GGA-PBEsol gives Au2In [I4/mmm] (on the lattice of Au2Al) a DOS near E_F (about ±0.2 eV) of 0.235 states/eV per atom and an average Fermi velocity of 12.38 10⁵ m/s.
v2-sregTM gives A15 Cr3Ge (biaxially strained by -1.5% in the (111) plane) a DOS near E_F (about ±0.2 eV) of 0.754 states/eV per atom.
SCAN gives intermetallic SrMg2InAl [I4mm] a DOS near E_F (about ±0.2 eV) of 0.517 states/eV per atom.
r²SCAN predicts that TiMoN (titanium molybdenum nitride) [Pmn21] has a DOS near E_F (about ±0.2 eV) of 0.503 states/eV per atom, an isotropically averaged Drude plasma energy of 4.387 eV and a direction-averaged ρλ of 11.26 10⁻¹⁶ Ω m².